DFT results

formula	case	method	remark	⟨ICOHP⟩ of intact Hf–O back bonds, before modification, surface Hf sites taking up 2 added Cl [eV]	⟨ICOHP⟩ of intact Hf–O backbonds, after modification, surface Hf with 2 added Cl [eV]
pristine monoclinic HfO2(-111) slab after swapping 6.9 O atoms per nm² for 2 Cl atoms each	1.31 nm² surface cell	r2SCAN+rVV10	a rebuilt layer, which a real surface needn't reach; from a provisional projection	-4.17	-4.72